Computed values

GaNi8Ca3 in R3m, no. 160 by DFT (r2SCAN) => stiffness matrix element C11 167 GPa, stiffness matrix element C12 86.6 GPa, stiffness matrix element C13 78.9 GPa, stiffness matrix element C33 193 GPa, stiffness matrix element C44 34.6 GPa, stiffness matrix element C14 -3.2 GPa